compound & space group & case & method & remark & result & measured \\
\hline
ScCu5 & F-43m & Ta substituting for Sc, 1 in 4 & DFT-PBEsol & - & density of states within about 0.4 eV of the Fermi energy 0.499 states/eV per atom & - \\
UVC$_2$(100) slab & Pnma & thickness t = 5.5 Å & DFT-PBEsol & - & work function Φ 3.56 eV & - \\
PdCu3 & P63/mmc & neutral H interstitial, 24-atom cell, Pd-rich & MACE-MPA-0 (machine-learned potential) & - & defect formation energy 0.12 eV & - \\
Bi$_2$S$_2$Te & R$\bar{3}$m & 2D sheet, 1L & HSE06+D3 & - & calculated min. direct gap 1.907 eV & - \\
Al$_6$P$_5$Sb & C2 & - & HISS & - & electron effective mass m* 0.29 m0 & - \\
Co$_2$C(001) slab & Pnnm & thickness t = 7.1 Å & DFT-PBEsol & - & density of states within about 0.2 eV of the Fermi energy 1.096 states/eV per atom; DOS spin polarization near E$_F$ -52.44 %; largest local spin magnetic moment μ$_{spin}$ 1.057 Bohr magnetons & - \\
CsSc$_2$F$_7$ & Cmmm & $\mathrm{V_{F}}^{×}$ (site 2 of 3), 30-atom simulation cell, with respect to the elemental phases & WC & doubtful: it includes the strain energy of another functional's geometry & defect formation energy 6.77 eV & - \\
TiTa$_2$Mo(010) slab & Immm & thickness t = 9.2 Å & DFT-HSE06 & - & calculated band gap E$_g$ 0.00 eV & - \\
Ga$_4$Al$_3$As$_4$Sb$_3$ & P1 & $\mathrm{Sn_{As}}$ (site 3 of 4), 1 out of 8 & DFT-r2SCAN & - & unit cell dimension a 4.143 Å; unit-cell edge length b 9.417 Å; c 10.28 Å; doped-site bond distance d$_{avg}$, averaged over the 4 nearest neighbours 2.611 Å; relative change in mean atomic volume 1.796 % & - \\
Hf2ZrTiS8 & Pm & - & TASK & doubtful & electron effective mass m* 0.89 m0 & - \\
MgCdHgS$_3$ & Cm & $\mathrm{Zn_{Hg}}$ (site 2 of 2), 1 out of 4 & DSH & - & calculated largest gap near E$_F$ 2.647 eV; calculated energy gap between occupied and unoccupied states 2.647 eV & - \\
MnFeCo$_5$ & P2/m & - & DFT-r2SCAN & - & density of states within about 0.4 eV of the Fermi energy 0.705 states/eV per atom; DOS spin polarization near E$_F$ -58.82 %; largest local spin magnetic moment μ$_{spin}$ 3.466 Bohr magnetons & - \\
La$_2$AuZnSi$_2$(11$\bar{2}$0) slab & P$\bar{6}$m2 & thickness t = 6.4 Å & HSEsol & - & calculated band gap E$_g$ 0.00 eV & - \\
In$_4$AlP$_2$As$_3$ & Cm & - & DFT-HSE06 & - & unit cell dimension a 21.79 Å; unit-cell edge length b 4.199 Å; c 5.932 Å; D$_{calc}$ 4.913 g cm⁻³; avg. NN distance r$_{NN}$ 2.517 Å; conventional unit-cell parameter β 105.7 degrees & - \\
KCu$_4$S$_3$ & P4/mmm & $\mathrm{Ba_{K}}$, 1 out of 4 & BLYP & - & density of states within about 0.4 eV of the Fermi energy 0.427 states/eV per atom & - \\
Sc$_6$RuCo(100) slab & I4/mmm & thickness t = 11.1 Å & DFT-r2SCAN & - & density of states within about 0.2 eV of the Fermi energy 0.784 states/eV per atom; DOS spin polarization near E$_F$ 27.52 %; largest local spin magnetic moment μ$_{spin}$ 1.480 Bohr magnetons & - \\
NiF$_3$(11$\bar{2}$0) slab & R$\bar{3}$ & thickness t = 7.2 Å & HISS & doubtful: the result may owe much to the strain of another method's geometry & calculated band gap E$_g$ 2.92 eV & - \\
Sr$_2$MgRhO$_6$ & I4/m & $\mathrm{V_{Sr}}^{×}$, 30-atom simulation cell, with respect to the elemental phases & DFT-HSE06 & not the ground state; doubtful: it includes the strain energy of another functional's geometry & defect formation energy 9.57 eV & - \\
ScTi2PtN & I4/mcm & (100) surface, 11.4 Å film & DFT-r2SCAN & - & avg. NN distance r$_{NN}$ 2.185 Å; film thickness (nucleus to nucleus) 10.30 Å; shortest interatomic distance 1.961 Å & - \\
L12 TiRh$_3$ & - & $\mathrm{Y_{Ti}}$, 25% Y substitution & DFT (LDA) & - & density of states within about 0.4 eV of the Fermi energy 0.908 states/eV per atom & - \\
MgSc5Se6 & C2/m & (010) surface, 17.2 Å film & DFT-PBEsol & - & work function Φ 3.19 eV & - \\
Sc$_8$Ta & I4/mmm & $\mathrm{Sc_{i}}^{×}$, 27-atom host supercell & DFT-r2SCAN & - & largest displacement magnitude among host-lattice atoms 0.432 Å & - \\
Ir(11$\bar{2}$0) slab & R$\bar{3}$m & thickness t = 10.8 Å & r²SCAN+SOC & - & calculated band gap E$_g$ 0.00 eV & bulk Ir (fcc, Fm-3m): band gap = 0 eV (a metal, no gap) \\
LiNaPb2Br6 & R3 & - & DFT-r2SCAN & - & electron effective mass m* 1.10 m0 & - \\
BaIr$_2$In$_9$ & P6/mmm & $\mathrm{Zn_{In}}$ (10-fold site), 1 out of 18 & DFT-HSE06 & - & energy of substitution 0.25 eV & - \\
LaPtAs & - & (110) film, about 7 Å thick (on the ordered crystal's own axes), with Eu for the outermost La & DFT-HSE06 & - & density of states within about 0.2 eV of the Fermi energy 0.310 states/eV per atom; DOS spin polarization near E$_F$ 9.08 %; largest local spin magnetic moment μ$_{spin}$ 6.948 Bohr magnetons & - \\
Mg4PtCu & I422 & - & v2-sregTM & - & density of states within about 0.2 eV of the Fermi energy 0.439 states/eV per atom & - \\
HfZrO$_4$(110) slab & I4$_1$/amd & thickness t = 3.6 Å & DFT-r2SCAN & - & calculated band gap E$_g$ 3.99 eV & - \\
Rb$_6$Na$_2$Au$_4$Bi$_3$Sb & Cm & - & BLYP & doubtful: it includes the strain energy of another functional's geometry & heat of formation -0.50 eV per atom & - \\
Sc8BiSbSe6 & Cmmm & - & PET-OMat-S (machine-learned potential) & - & bulk modulus 73 GPa & - \\
Mg2NiSi & P63/mmc & (11-20) surface, 6.1 Å film & PET-OMat-S (machine-learned potential) & - & surface energy γ 1.09 J/m2 & - \\
Ga5AlN3Sb3 & Cm & (010) surface, 5.6 Å film & DFT-PBEsol & - & calculated band gap E$_g$ 0.68 eV & - \\